Calculated properties

HSE06-D3(BJ)//r2SCAN+rVV10 run on amorphous HfO2 with 6.7 OH per nm², reaction O-[C3H9Si]* + Ru(EtCp)2 → O-Ru(EtCp)* + [C3H9Si]EtCp (Ru(EtCp)2 = bis(ethylcyclopentadienyl)ruthenium) at a full inhibitor layer of (dimethylamino)trimethylsilane (bound by SiMe3(NMe2) + H* → SiC3H9* + C2H7N; 2.5 per nm²), 1.19 nm² cell (remark: not checked against measurements; from a constrained structure, not a true saddle; one patch of a glass that a learned potential made) finished: ΔETS (vs. separated reactants) = 4.34 eV, activation energy from the adsorbed state = 5.35 eV
r²SCAN run on amorphous In-Ga-Zn-O (In:Ga:Zn = 4:1:1), O atom (bonded to 2 In and 1 Ga; 3.38 Å from the defect) at interstitial H (charge -1; as a hydroxyl; nearest metals Zn at 2.2 Å, In at 2.4 Å, In at 2.6 Å, Ga at 2.7 Å and Zn at 3.2 Å) (remark: not checked against measurements; a learned potential made the glass; the structure isn't a minimum in HSE06; metals trap two of the electrons, and in HSE06 such forms are almost never as stable as charge +1; includes a lasting rearrangement of the glass; without the cell's charged background, about 0.2 eV higher per unit of positive charge; with the core hole its sign may differ) finished: initial-state O 1s core-level shift (CLS) from the mean O binding energy in the defect-free film = -0.13 eV, initial-state O 1s core-level binding energy shift relative to the same atom in the defect-free structure = 0.05 eV
RPBE on r2SCAN+rVV10 geometries run on short-circuited TiN(110)/wurtzite AlN(0001)/TiN(110) capacitor, single-domain film of 8 cation layers, sharp interfaces, rocksalt TiN electrodes strained to the film lattice (remark: the same calculation in HSE06 missed its lab check; the electrode is strained by up to 6.0%) finished: φBn at the interface where P points from the electrode into the film = 3.12 eV, electron barrier height for polarization directed toward the interface = 1.75 eV, hole barrier Φh at the interface with negative bound polarization charge = 1.17 eV, hole barrier height for polarization directed toward the interface = 2.55 eV
rev-vdW-DF2 run on *Al(CH3)2Cl + *RhF6 → *Al(CH3)2ClF + *RhF5 on the mixed Al/Rh-terminated RhAl(110) surface (remark: this method missed its lab check; no saddle, as the path falls straight to the products; further bonds break past the saddle; the top lies below the separated reactants or products) finished: energy barrier of the proposed pathway from the isolated adsorbed reactants = -1.29 eV
HISS run on a Si dangling bond (backed by two Si and one O) near the interface of HfO2 on Si(001), 0.4 Å into the Si from interface 1, the upper (001) face of Si against HfO2, total charge +1, reaction: among the atoms of Si-H + H in a bond of the channel, a step that breaks Si-H, Si-O and Si-H and forms Si-Si, Si-H, O-H and Hf-O (remark: one path at one site in one model; not checked against measurements) finished: reaction energy, ΔE = 0.89 eV
HSE06 on r2SCAN geometries run on amorphous indium gallium oxide with an atomic In:Ga ratio of 1:1, O atom (bonded to 3 In and 1 Ga; to 2 In and 1 Ga without the defect; 3.92 Å from the defect) at an O vacancy (charge +2; the missing O was bonded to 2 In and 1 Ga; nearest metals In at 2.1 Å, In at 2.4 Å, Ga at 2.6 Å, Ga at 3.6 Å and In at 3.7 Å) (remark: such values missed their lab check; a learned potential made the glass; includes a lasting rearrangement of the glass) finished: NQCC C_Q for ¹⁷O = -1.81 MHz
r²SCAN run on molybdenum mononitride (MoN) [Pnma], Si dissolved, Δμi ≤ 0 and vacancy E_f ≥ 0 as the only bounds on the rich limits, no limits from other compounds (remark: this method missed its lab check; the perfect host can distort, which makes this less sure; may not be converged with the cell's size; this route is in doubt) finished: equilibrium activation energy for diffusion by the Mo vacancy mechanism, relative to its most stable site (Mo-rich limit) = 3.03 eV, N-rich equilibrium activation enthalpy of diffusion via V_Mo, with its most stable site as the zero of energy = 2.01 eV
r²SCAN run on AlN (wurtzite), Ca content 4.17% and V content 2.08% of cation sites, stress-free, single Al45Ca2VN48 special quasirandom structure, collective polarization reversal through the hexagonal-BN-like intermediate (remark: the same calculation in r2SCAN+rVV10 missed its lab check; real films switch at far lower fields) finished: intrinsic coercive field from the maximum slope of the switching path, forward = 29.6 MV/cm, Ec (intrinsic, max. path slope, backward) = 29.6 MV/cm